DFT results

| Formula | Symmetry | System | Functional | Remark | Result |
|---|---|---|---|---|---|
| Ti6VSb2 | P-62m | neutral V-on-Sb antisite, 27-atom cell, from the pure elements | PET-MAD-S 1.6 (machine-learned potential) | - | formation energy 2.9 eV |
| Al2TeSSe | Cc | - | PET-MAD-S 1.6 (machine-learned potential) | - | average volume per atom 29 Å3/atom |
| B1 GaN | - | substitutional Al impurity at the Ga site, sublattice concentration 1/27 | r2SCAN meta-GGA | - | unit cell dimension a 4.211 Å; mean dopant-site bond length (CN = 6) 2.069 Å; volume change per atom -0.428 % |
| Sr-Ag-Al compound SrAgAl6 | P4/mmm | neutral Ag vacancy, 32-atom supercell, referenced to the pure elements | rSCAN | doubtful: it includes the strain energy of another functional's geometry | formation energy 1.2 eV |
| BiLaO2Se | P2_1/m | - | DFT (PBEsol) | - | G_VRH 19.60 GPa; polycrystalline Young's modulus (Hill) 54.35 GPa; Voigt-Reuss-Hill Poisson ratio ν_VRH 0.387; polycrystalline longitudinal elastic wave velocity vl 3.789 km s⁻¹; transverse elastic wave velocity in the polycrystal 1.630 km s⁻¹; ΘD (elastic) 199.8 K |
| 2H β-GaSe | - | substitutional Ni impurity at the Ga site, sublattice concentration 1/16 | rVV10 | - | energy of substitution 1.6 eV |
| AlB2-type TiB2 | - | substitutional Nb impurity at the Ti site, Nb doping level: 12.5% | TPSS | - | electronic density of states near the Fermi level (within about 0.4 eV) 0.174 states/eV per atom |
| iron silicide FeSi2 | Fm-3m | (110) facet, 9.4 Å thick layer | r2SCAN+rVV10 | - | electronic density of states near the Fermi level (within about 0.2 eV) 0.654 states/eV per atom |
| Zn2Cd2SSe3 | Amm2 | - | HSE06 hybrid DFT | - | calculated width of the largest electronic gap close to EF 1.829 eV; calculated energy of the lowest unoccupied state relative to the highest occupied state 1.829 eV |
| Ti-Cu-Al compound TiCuAl2 | R-3m | (11-20) facet, 5.6 Å thick layer | DFT (PBEsol) | - | electronic density of states near the Fermi level (within about 0.2 eV) 0.787 states/eV per atom |
| lanthanum chromium sulfide LaCrS3 | Pnma | (001) facet, 19.4 Å thick layer | GAM | - | maximum local spin moment 3.247 μB |
| WMo4Ge10 | Fmmm | - | SevenNet-l3i5 (machine-learned potential) | - | B0 169 GPa |
| Na2BeGeSe4 | I-4 | - | MACE-MPA-0+D3(BJ) (machine-learned potential) | - | elastic stiffness coefficient c11 79.49 GPa; elastic stiffness coefficient c12 30.11 GPa; elastic stiffness coefficient c13 29.83 GPa; elastic stiffness coefficient c33 34.47 GPa; elastic stiffness coefficient c44 21.51 GPa |
| MgCdZn3Te5 | - | (010) film, about 9 Å thick (on the ordered crystal's own axes), with Se for the outermost Te | HSE06 hybrid DFT | - | calculated lowest direct band-gap energy E_dir 2.518 eV |
| Ta-Ru-Rh compound Ta2Ru3Rh3 | Pm | - | rVV10 | - | electronic density of states near the Fermi level (within about 0.4 eV) 0.981 states/eV per atom; alloy formation enthalpy from the P63/mmc parent compounds TaRh3 and TaRu3 -2.235 meV per atom |
| Al2Ti5C3 MAX phase | - | substitutional Si impurity at the Al site, sublattice concentration 1/8 | r2SCAN meta-GGA | - | unit cell dimension a 3.063 Å; lattice constant c 48.15 Å; mean dopant-site bond length (CN = 12) 2.945 Å; volume change per atom -0.825 % |
| Hf3Zr3CN3 | P1 | - | vdW-DF-cx | - | electronic density of states near the Fermi level (within about 0.4 eV) 0.563 states/eV per atom |
| tantalum niobium nitride TaNbN | Cm | substitutional S impurity at the N site (site 2 of 2), S doping level: 11.1% | DFT (PBEsol) | - | electronic density of states near the Fermi level (within about 0.4 eV) 0.489 states/eV per atom |
| Mg-Rh-Au-Ag compound Mg4RhAu2Ag | R-3m | substitutional Ca impurity at the Mg site (next to 3 Ag, 4 Au, 6 Mg and 1 Rh), sublattice concentration 1/16 | r2SCAN+SOC | doubtful: it includes the strain energy of another functional's geometry | energy of substitution 0.4 eV |
| SrH4N2 | I41/amd | (001) surface, 10.9 Å film | PBEsol+D3(BJ) | - | EA 1.9 eV |
| Ti-Pt-Pd compound TiPt9Pd2 | P4/mmm | - | HSE06 hybrid DFT | - | electronic density of states near the Fermi level (within about 0.4 eV) 0.801 states/eV per atom |
| Ca2CsO6I | R3 | - | DFT (PBEsol) | - | elastic stiffness coefficient c44 24.75 GPa; max. Γ phonon freq. (computed cell) 681.2 cm^-1; Voigt-Reuss-Hill Poisson ratio ν_VRH 0.324; polycrystalline longitudinal elastic wave velocity vl 4.924 km s⁻¹; transverse elastic wave velocity in the polycrystal 2.512 km s⁻¹; ΘD (elastic) 332.8 K |
| Mg-Ir-Pt-Sn compound Mg4IrPtSn2 | P-6m2 | substitutional Mn impurity at the Ir site, sublattice concentration 1/4 | DFT-LDA | doubtful: it includes the strain energy of another functional's geometry | energy of substitution 2.8 eV |
| PbGe2F6 | C2/m | neutral F vacancy (site 1 of 2), 36-atom supercell, referenced to the pure elements | DFT-LDA | doubtful: it includes the strain energy of another functional's geometry | formation energy 5.0 eV |
| BaSrRhH5 | Imm2 | - | r2SCAN meta-GGA | - | alloy formation enthalpy from the I4mm parent compounds Sr2RhH5 and Ba2RhH5 12.27 meV per atom |
| cesium lithium silver chloride Cs2LiAgCl4 | P4mm | - | r2SCAN+D3(BJ) | - | average volume per atom 29 Å3/atom |
| Cd5Zn3Cs2P2As4 | Fmm2 | - | N12 | - | ΔEf -0.2 eV per atom |
| Hf2Fe3Sn | P63/mmc | - | r2SCAN meta-GGA | - | electronic density of states near the Fermi level (within about 0.4 eV) 0.573 states/eV per atom; spin polarisation near the Fermi level -7.73 %; maximum local spin moment 2.366 μB |
| Y-Fe-Al-Sn compound Y3FeAl3Sn2 | P-62m | neutral Y-on-Al antisite defect, simulation box of 27 atoms | DFT (PBEsol) | - | electronic density of states near the Fermi level (within about 0.4 eV) 0.493 states/eV per atom |
| CdSnO3 | Pnma | (100) surface, 5.6 Å film | HSEsol | doubtful: it includes the strain energy of another functional's geometry | E_surf 1.2 J m-2 |
| HfSeTe | P2_1/m | nanosheet, 2L | DFT-LDA | - | vacuum work function 5.1 eV |
| titanium ruthenium silicide TiRu5Si4 | P4/mmm | (101) facet, 11.5 Å thick layer | r2SCAN+D3(BJ)-ATM | - | vacuum work function 4.3 eV |